Calculated properties

PBE run on monoclinic LaLuO₃ (lanthanum lutetium oxide) [C2/m, no. 12], +1.5% [010] uniaxial strain finished: volume per atom = 14.9 Å^3/atom
PET-MAD-S 1.6 (machine-learned potential) run on Zr5CN4 [R-3m] finished: volume per atom = 12.4 Å^3/atom
PBEsol run on rhombohedral ordered Ta₀.₂₅Nb₀.₇₅N [R3̄m, no. 166], at 7.5 gigapascals finished: volume per atom = 10.3 Å^3/atom
PBE run on monoclinic Li₄YSbO₆ [C2, no. 5] finished: volume per atom = 10.8 Å^3/atom